r²SCAN+rVV10 predicts that the band of the Si-O stretch of OH bonded to Si (mixed with the motion of the slab's own bonds; the lower in wavenumber of 2 such; 2 modes per cell) at the reacting site after the step O-H* + SiMe2(NMe2)2 → O-SiMe2(NMe2)* + HNMe2 on (101) surface of α-cristobalite SiO2 with 4.9 Q³ silanols/nm² (cell covering 1.6 square nanometres) (remark: the product may have lower forms) has an average bond length for the stretching mode of 1.629 angstrom, a Cartesian IFC between the bonded atoms in the bond direction of 26.2 eV/Å² and a participation of the named motion in the band of 70 %.